crystal, symmetry, system, method, result
RbCaCO3F(11-20), P-6m2, film 7.7 angstroms in thickness, HSE12, conduction band minimum below the vacuum level 1.29 eV
Nb2CrRu3, R-3m, -, PBEsol+DMFT, maximum PM-phase persistent d-shell moment 0.276 Bohr magnetons; largest instantaneous d-shell magnetic moment 2.026 Bohr magnetons; m*/m_band 1.190